Formula	Symmetry	Case	Theory	Remark	Result
Ni$_{3}$Pd$_{3}$FeMn	P$\bar{4}$m2, tetragonal	-	r2SCAN	-	average DOS within approximately ±0.2 eV of the Fermi level 0.470 states/eV per atom; spin polarization around the Fermi energy -45.26 %; maximum site-projected spin moment 3.959 Bohr magnetons
Sn$_{8}$CuAu	C222, orthorhombic	under +1.5% shear between [100] and [001]	r2SCAN	doubtful	average DOS within approximately ±0.2 eV of the Fermi level 0.414 states/eV per atom
Ti$_{4}$C$_{3}$	R$\bar{3}$m, rhombohedral	-	PBE	-	average DOS within approximately ±0.2 eV of the Fermi level 0.777 states/eV per atom
V$_{2}$TiWSi$_{4}$	Pmm2, orthorhombic	(100)-plane biaxial strain: -2.25%, cell clamped out of plane	WC	-	average DOS within approximately ±0.2 eV of the Fermi level 0.449 states/eV per atom
PtNi3Ge2Si2	P4mm	-	PBEsol	-	average DOS within approximately ±0.2 eV of the Fermi level 0.327 states/eV per atom
Ag$_{2}$Au$_{5}$	R$\bar{3}$m, rhombohedral	biaxially strained by -1.5% in the (0001) plane	r²SCAN+rVV10	-	average DOS within approximately ±0.2 eV of the Fermi level 0.262 states/eV per atom
ordered Ge$_{0.2}$Si$_{0.8}$C	R3m, rhombohedral	at a pressure of 1.5 GPa	LDA	-	average DOS within approximately ±0.2 eV of the Fermi level 0.161 states/eV per atom
nickeline (NiAs)	P63/mmc	-2.4% biaxial strain in the (0001) plane, other dimensions held	RPBE+SOC	-	average DOS within approximately ±0.2 eV of the Fermi level 0.516 states/eV per atom
NiIrRu$_{2}$	Pmm2, orthorhombic	+0.5% uniaxial strain parallel to [100]	AM05	-	average DOS within approximately ±0.2 eV of the Fermi level 1.190 states/eV per atom; average Fermi velocity 3.096 10⁵ m/s
BaCaNb2O6	P4/mmm	+2.25% uniaxial strain along [100]	AM05	-	average DOS within approximately ±0.2 eV of the Fermi level 0.240 states/eV per atom
breithauptite (NiSb)	-	-	PBEsol+SOC	-	average DOS within approximately ±0.2 eV of the Fermi level 0.508 states/eV per atom; average Fermi velocity 5.945 10⁵ m/s
TaNbCN	P3m1	-	WC	-	average DOS within approximately ±0.2 eV of the Fermi level 0.519 states/eV per atom; average Fermi velocity 3.670 10⁵ m/s
ordered Ta$_{0.5}$Nb$_{0.5}$	Cmmm, orthorhombic	-	LDA	-	average DOS within approximately ±0.2 eV of the Fermi level 1.353 states/eV per atom; average Fermi velocity 5.571 10⁵ m/s
WNbS$_{2}$Se$_{2}$	P$\bar{6}$m2, hexagonal	at a pressure of 0.5 GPa	PBE+D3(BJ)	-	average DOS within approximately ±0.2 eV of the Fermi level 0.475 states/eV per atom
WHfSe$_{5}$	I4mm, tetragonal	at a pressure of 1 GPa	PBEsol	-	average DOS within approximately ±0.2 eV of the Fermi level 0.571 states/eV per atom
CuCaP	P6$_{3}$/mmc, hexagonal	constrained to the SrCuP lattice	rev-vdW-DF2	-	average DOS within approximately ±0.2 eV of the Fermi level 0.125 states/eV per atom
Mn$_{3}$RuN	C2, monoclinic	-	PBE	not the ground state; doubtful	average DOS within approximately ±0.2 eV of the Fermi level 1.025 states/eV per atom; spin polarization around the Fermi energy 9.44 %; maximum site-projected spin moment 2.049 Bohr magnetons
γ-Nb$_{4}$N$_{3}$	I4/mmm, tetragonal	biaxially strained by +3% in the (100) plane	PBE	-	average DOS within approximately ±0.2 eV of the Fermi level 0.434 states/eV per atom
NiCoFe$_{2}$	R$\bar{3}$m, rhombohedral	-	LAK	-	average DOS within approximately ±0.2 eV of the Fermi level 0.808 states/eV per atom; average Fermi velocity 3.461 10⁵ m/s; spin polarization around the Fermi energy -71.57 %; maximum site-projected spin moment 2.860 Bohr magnetons
hcp La	P63/mmc	-2.4% uniaxial strain along [11-20]	r²SCAN+D3(BJ)	-	average DOS within approximately ±0.2 eV of the Fermi level 1.791 states/eV per atom; average Fermi velocity 3.673 10⁵ m/s; strain energy per atom 2.562 meV per atom; tension-positive uniaxial stress -0.844 GPa
Ta$_{2}$NbHf$_{2}$C$_{5}$	Imm2, orthorhombic	-	PBEsol	-	average DOS within approximately ±0.2 eV of the Fermi level 0.309 states/eV per atom
InBSb$_{2}$	P3m1, trigonal	-	PBEsol	-	average DOS within approximately ±0.2 eV of the Fermi level 0.246 states/eV per atom; average Fermi velocity 5.041 10⁵ m/s
Zr$_{3}$LaSi$_{4}$	Pm, monoclinic	biaxially strained by -2.25% in the (001) plane	PBEsol	-	average DOS within approximately ±0.2 eV of the Fermi level 0.440 states/eV per atom
NbSSe	R3m, rhombohedral	biaxially strained by +0.8% in the (0001) plane	LDA	-	average DOS within approximately ±0.2 eV of the Fermi level 0.915 states/eV per atom; average Fermi velocity 2.268 10⁵ m/s
Hg$_{2}$La	P6/mmm, hexagonal	-	revPBE+D3(BJ)	-	average DOS within approximately ±0.2 eV of the Fermi level 0.670 states/eV per atom; average Fermi velocity 5.736 10⁵ m/s
InTi	P4/mmm, tetragonal	-	rSCAN	-	average DOS within approximately ±0.2 eV of the Fermi level 0.712 states/eV per atom; average Fermi velocity 4.003 10⁵ m/s
NbS$_{2}$	P$\bar{3}$m1, trigonal	-	PBE+D2	-	average DOS within approximately ±0.2 eV of the Fermi level 0.589 states/eV per atom; average Fermi velocity 4.487 10⁵ m/s
Cu$_{7}$Ni	Cmmm, orthorhombic	at a pressure of 12 GPa	PBE	-	average DOS within approximately ±0.2 eV of the Fermi level 0.361 states/eV per atom
Sn$_{2}$Ag$_{3}$Cu$_{3}$	Pmm2, orthorhombic	biaxially strained by +1% in the (001) plane	PBEsol	-	average DOS within approximately ±0.2 eV of the Fermi level 0.263 states/eV per atom; average of the two in-plane principal stresses (tension taken as positive) 1.113 GPa
PdSc$_{2}$O$_{3}$S	P$\bar{6}$m2, hexagonal	constrained to the Sc$_{2}$CuO$_{3}$S lattice	PBEsol	-	average DOS within approximately ±0.2 eV of the Fermi level 0.405 states/eV per atom
HgLi$_{3}$	Fm$\bar{3}$m, cubic	biaxially strained by +1.6% in the (110) plane	PBEsol	-	average DOS within approximately ±0.2 eV of the Fermi level 0.418 states/eV per atom; average Fermi velocity 7.916 10⁵ m/s; strain energy per atom 1.130 meV per atom; average of the two in-plane principal stresses (tension taken as positive) 0.765 GPa
HfVB2	Pmn21	+2.25% shear strain between [001] and [010]	PBE	-	average DOS within approximately ±0.2 eV of the Fermi level 0.416 states/eV per atom